EuGe2-type barium disilicide | isotropic Eliashberg theory in r2SCAN | superconducting critical temperature T_c from the isotropic Eliashberg equations 0.1 K [observed: superconducting temperature = 6.8 K (EuGe2 type)]
Cu2HgSiSe3S [Cm] | Meep, on r2SCAN with the gap of HSE06 | wire-grid polarisation extinction ratio for 365 nm light 11.2 dB | pass-axis transmittance of the wire grid at 365 nm 79 %
Ni4CoGeO8 [F-43m] | r2SCAN+U | volume per atom 9.9 Å³/atom
Sc3Pd7Au2 [P4/mmm] | r2SCAN+rVV10 | net magnetic moment μ 0.00 Bohr magnetons per atom
BiSbAsTe3SI [R3m, rhombohedral] | r2SCAN+rVV10 | volume per atom 31.4 Å³/atom
BaLa2Te4 [Fd-3m], (100) surface | DFT-r2SCAN | specific surface energy 0.43 J/m²
beta-silver bismuth selenide | r2SCAN+rVV10 | formation energy from the elements -0.33 eV atom⁻¹ [observed: AgBiSe2 (P-3m1): formation enthalpy = -94.1 kJ/mol, or -0.244 eV/atom (298 K, EMF)]
sodium cuprate(III) (NaCuO2) [Pnma, orthorhombic] | r2SCAN+U | net magnetic moment μ 0.00 Bohr magnetons per atom
TiIn2 [P6/mmm, hexagonal] | optB86b-vdW | net magnetic moment μ 0.31 Bohr magnetons per atom
Li3Ti4NiPt3In3Sn [Cm, monoclinic] | HSE06 with spin-orbit coupling | offset of the lowest direct bandgap above the fundamental bandgap (HSE06 hybrid functional with spin–orbit interaction) 0.09 eV | SOC-induced band gap narrowing (HSE06) 0.00 eV
LiSiS [P-3m1, trigonal] | DFT-r2SCAN | net magnetic moment μ 0.00 Bohr magnetons per atom
Ag2V2Te3 [P6_3/mmc, hexagonal] | DFT-r2SCAN | shear elastic modulus 30 GPa | modulus of elasticity 78 GPa
silicon dioxide (SiO2) [P2_1, monoclinic] | DFT-r2SCAN | shear elastic modulus 47 GPa | modulus of elasticity 111 GPa [observed: SiO2 (amorphous, fused silica): shear modulus = 31.2 GPa (listed as c44 of the isotropic solid), Young's modulus = 72 GPa (298 K)]
Ti5Pt3 [P63/mcm] | DFT-r2SCAN | spin polarization of the current (negative for minority spin) 0.00 % | lowest intraband plasma frequency over all polarization directions 1.76 eV | largest principal plasma frequency 2.00 eV | resistivity–mean free path product 32.1 10⁻¹⁶ Ω m² | minimum ρλ over the transport axes 24.5 10⁻¹⁶ Ω m² | resistivity scaling figure of merit ρ_0 × λ (worst axis) 37.9 10⁻¹⁶ Ω m²
MgIn4Se7 [C2, monoclinic] | HSEsol | volume per atom 28.1 Å³/atom
InGaSe3 [Cmc21] | r2SCAN+rVV10 | formation energy from the elements -0.65 eV atom⁻¹
Li2Pt2As [Immm, orthorhombic] | DFT-PBEsol | net magnetic moment μ 0.00 Bohr magnetons per atom
Ge3Se2I2 [R-3m, rhombohedral] | r2SCAN+rVV10 | formation energy from the elements -0.21 eV atom⁻¹
RaCd2Sb2 [Pnma, orthorhombic], temperature: 600, bands: hse06, carriers: electrons, doping: 19 | phonons at Γ and the response to a field (r2SCAN+rVV10) | relative permittivity ε_r (static, AMSET input) 24.7 | effective polar optical phonon energy 13 meV
La3BiO4 [P4/mmm] | DFT-r2SCAN | formation energy from the elements -3.09 eV atom⁻¹
TaW2B3 [Cmcm, orthorhombic] | r2SCAN+D4, with independent particles | k_film(193 nm) 2.33 | film RI at 193 nm 2.30
Pt3AlO6 [P21/m] | DFT-r2SCAN | net magnetic moment μ 0.00 Bohr magnetons per atom
ZrSn2Se4 [Pbam, orthorhombic], (110) surface plane | DFT-r2SCAN | E_vac − E_VBM 4.86 eV
cesium perrhenate (CsReO4) [P2_13, cubic] | PBE0 | computed minimum vertical gap between the valence and conduction bands 7.10 eV | mass per unit volume 4.34 g cm⁻³ | formation energy ΔE_cp relative to the most competing phases 18 meV atom⁻¹ [observed: CsReO4 (orthorhombic H0_4, Pnma): density = 4.99 g/cm³]